Simulation summary

Task: estimate the LDA result for PdP2 [C2/c] (-2.4% uniaxial strain along [001]).
Answer: theoretical band gap 0.33 eV
In the lab, unstrained PdP2 (C2/c) shows a band gap of 0.65 eV.

Task: estimate the HISS result for NiCuS2 [P-4m2].
Answer: theoretical band gap 0.00 eV

Q: What does B1WC give for tetragonal CdHg2ZnTe4 [P-4m2] (ε_biax = +2% in the (110) plane)?
A: The theoretical band gap is 0.53 eV.

Q: What does HISS give for rhombohedral V2CuC [R-3m] (keeping the V2RhC lattice)?
A: The theoretical band gap is 0.00 eV.